DFT results

trigonal SnHfSSe3 (space group #156) was studied in PET-MAD-S 1.6+D3(BJ) (machine-learned potential), where its modulus of rigidity (Hill average) equals 21.36 GPa, its isotropic Young's modulus in the Voigt–Reuss–Hill (VRH) scheme equals 53.68 GPa, its stiffness matrix element C11 equals 117.8 GPa, its stiffness matrix element C12 equals 31.02 GPa, its stiffness matrix element C13 equals 11.05 GPa and its stiffness matrix element C33 equals 40.42 GPa.

Within PET-MAD-S 1.6 (machine-learned potential), cubic OsS2 (osmium(IV) sulfide) (space group #205) (on the lattice of FeS2) is found to have a modulus of rigidity (Hill average) of 176.3 GPa, an isotropic Young's modulus in the Voigt–Reuss–Hill (VRH) scheme of 448.1 GPa, a stiffness matrix element C11 of 666.8 GPa, a stiffness matrix element C12 of 155.8 GPa, a stiffness matrix element C44 of 136.9 GPa and a Poisson's ratio νH in the Hill approximation of 0.271.

Within PET-MAD-S 1.6+D3(BJ) (machine-learned potential), cinnabar cadmium(II) telluride (space group #154) (on the lattice of HgTe) (remark: doubtful) is found to have a modulus of rigidity (Hill average) of 16.00 GPa, an isotropic Young's modulus in the Voigt–Reuss–Hill (VRH) scheme of 42.37 GPa, a stiffness matrix element C11 of 57.93 GPa, a stiffness matrix element C12 of 24.38 GPa, a stiffness matrix element C13 of 33.95 GPa and a stiffness matrix element C33 of 63.33 GPa. As measured, unstrained CdTe (F-43m) has a shear modulus of 14.2 GPa. As measured, unstrained CdTe (phase not stated) has a Young's modulus of 35.9 GPa (polycrystal, 77 K, hot-pressed Irtran).

Within GGA-PBEsol, orthorhombic rubidium niobium sulfide (RbNbS3) (space group #38) is found to have a modulus of rigidity (Hill average) of 17.37 GPa, an isotropic Young's modulus in the Voigt–Reuss–Hill (VRH) scheme of 45.68 GPa, a Poisson's ratio νH in the Hill approximation of 0.315, a speed of sound (longitudinal, polycrystalline) of 4.080 km/s, a shear sound speed (polycrystalline) of 2.119 km/s and an elastic Debye temperature θD of 246.2 K.

Within PET-MAD-S 1.6 (machine-learned potential), K2Mg2PSb (space group P3m1) is found to have a modulus of rigidity (Hill average) of 12.29 GPa, an isotropic Young's modulus in the Voigt–Reuss–Hill (VRH) scheme of 31.32 GPa, a stiffness matrix element C11 of 60.01 GPa, a stiffness matrix element C12 of 21.82 GPa, a stiffness matrix element C13 of 5.97 GPa and a stiffness matrix element C33 of 34.02 GPa.

Within MACE-MPA-0 (machine-learned potential), monoclinic GeHfO4 (space group #14) is found to have a modulus of rigidity (Hill average) of 98.11 GPa, an isotropic Young's modulus in the Voigt–Reuss–Hill (VRH) scheme of 250.2 GPa, a Poisson's ratio νH in the Hill approximation of 0.275, a speed of sound (longitudinal, polycrystalline) of 6.349 km/s, a shear sound speed (polycrystalline) of 3.538 km/s and an elastic Debye temperature θD of 525.3 K.

trigonal ZnSnAs2 (zinc tin diarsenide) (space group #156) was studied in PET-OMat-S (machine-learned potential), where its modulus of rigidity (Hill average) equals 25.32 GPa, its isotropic Young's modulus in the Voigt–Reuss–Hill (VRH) scheme equals 64.93 GPa, its stiffness matrix element C11 equals 93.18 GPa, its stiffness matrix element C12 equals 42.46 GPa, its stiffness matrix element C13 equals 19.69 GPa and its stiffness matrix element C33 equals 98.36 GPa. In the lab, ZnSnAs2 (I-42d) shows a Young's modulus of 98 GPa.

hexagonal sodium niobium selenide (NaNbSe2) (space group #194) was studied in GGA-PBEsol, where its modulus of rigidity (Hill average) equals 42.11 GPa, its isotropic Young's modulus in the Voigt–Reuss–Hill (VRH) scheme equals 104.5 GPa, its stiffness matrix element C11 equals 135.4 GPa, its stiffness matrix element C12 equals 40.40 GPa and its stiffness matrix element C13 equals 35.36 GPa.